crystal	space group	method	shear modulus (Hill average) [GPa]	Young's modulus (Hill average) [GPa]	elastic constant C11 [GPa]	elastic constant C12 [GPa]	elastic constant C13 [GPa]	elastic constant C33 [GPa]
Sc2LaAlO6	R3, no. 146	SevenNet-0 (machine-learned potential)	62.75	165.9	265.7	128.4	98.10	229.0